At the r2SCAN+rVV10 level, a 6-atom Mo cluster on bare β-Si3N4(0001) (lowest form found, unreacted with the surface) (remark: this method missed its lab check; includes a change of depth between the clusters; the surface is metastable, as it has a lower form; the flat form isn't level) shows an energy to split into adsorbed clusters of 4 and 2 atoms of -0.92 eV.
According to r2SCAN+rVV10, Mn_6 on clean RuAl(110) (putative global minimum, unreacted with the surface) (remark: this method missed its lab check; a larger cell may hold a lower, longer shape; the program warned about an electronic state; the slab's magnetism may be an artefact) has an energy to split into adsorbed clusters of 4 and 2 atoms of 0.41 eV.